First-principles data

crystal, system, theory, remark, "E_seg,min (from a bulk Ru substitutional site, negative if bound) [eV]"
"Re at the [11̄00](112̄1) STGB in hcp Ru (tilt axis [11̄00], boundary plane (112̄1))", 0.84 nm² per solute atom, DFT-r2SCAN, this method missed its lab check, -0.03